Computed values

Task: estimate the DFT (r2SCAN) result for hexagonal Tb3AuSnS7 [P63].
Answer: largest squared coupling factor of the longitudinal thickness mode 12.3 %, piezoelectric charge coefficient d_33 along the direction of its maximum 31.7 pC/N, piezoelectric coefficient e_33 along the direction of its maximum 1.15 C m⁻², largest thin-film transverse piezoelectric coefficient e31,f 0.91 C m⁻², maximum longitudinal piezoelectric voltage coefficient 180.8 mV m/N and maximum energy harvesting figure of merit e31,f²/ε 5.3 GPa